Calculated properties

[HSE06] Ag3LiCl4 [I-42m, No. 121]: unit-cell parameter a = 5.902 Å, cell parameter along the c axis = 11.77 Å, ρ_calc = 3.826 g/cm³, mean nearest-neighbor separation = 2.470 Å, average distance d_avg from Ag to the 4 nearest atoms = 2.615 Å
[r2SCAN] Al4IrYSi2 [P4/mmm, No. 123], Ag at the Ir position, 1 in 4: unit-cell parameter a = 4.218 Å, cell parameter along the c axis = 8.015 Å, average distance from the dopant site to its 8 nearest neighbors = 2.580 Å, atomic volume change ΔΩ/Ω0 = 0.889 %